Computed values

| Compound | Space group | Theory | Remark | Bulk over shear modulus | Longitudinal sound speed [km/s] | Transverse sound speed [km/s] | Mean sound speed [km/s] | Debye temperature [K] | Minimum lattice thermal conductivity [W/(m K)] |
|---|---|---|---|---|---|---|---|---|---|
| AlInO2 | R-3m | r2SCAN meta-GGA | metallic, and in good metals electrons carry most of the heat | 1.66 | 7.02 | 4.05 | 4.50 | 590 | 1.6 |
| BiS2 | C2/m | r2SCAN+rVV10 | - | 2.13 | 2.71 | 1.46 | 1.63 | 162 | 0.35 |
| Ba7BiB6O18 | R-3 | r2SCAN meta-GGA | - | 2.23 | 4.40 | 2.33 | 2.60 | 312 | 0.82 |
| Ni12Sc2P7 | P-6 | r2SCAN meta-GGA | metallic, and in good metals electrons carry most of the heat | 2.62 | 6.56 | 3.30 | 3.70 | 485 | 1.4 |
| MgYCa2S4 | P2/m | r2SCAN meta-GGA | metallic, and in good metals electrons carry most of the heat | 1.54 | 6.61 | 3.90 | 4.32 | 465 | 1.0 |
| Sr8AsP5 | I-4 | r2SCAN+rVV10 | metallic, and in good metals electrons carry most of the heat | 1.87 | 4.40 | 2.46 | 2.74 | 268 | 0.56 |
| CoSiF6·6H2O | P-1 | r2SCAN+U+rVV10 | - | 1.53 | 3.90 | 2.30 | 2.55 | 370 | 1.1 |
| In4Mg3 | Cmmm | r2SCAN meta-GGA | metallic, and in good metals electrons carry most of the heat | 2.44 | 3.64 | 1.87 | 2.10 | 219 | 0.50 |
| La4N2TeSe2 | C2/m | r2SCAN+rVV10 | - | 1.72 | 3.68 | 2.11 | 2.34 | 229 | 0.47 |
| WTiZnO6 | P-31c | r2SCAN meta-GGA | - | 2.43 | 6.02 | 3.10 | 3.48 | 467 | 1.4 |
| BaGa2TeO6 | C2/c | r2SCAN meta-GGA | - | 1.78 | 4.41 | 2.50 | 2.78 | 331 | 0.84 |
| NiHfSc | Pnma | r2SCAN meta-GGA | metallic, and in good metals electrons carry most of the heat | 2.55 | 4.42 | 2.24 | 2.52 | 283 | 0.71 |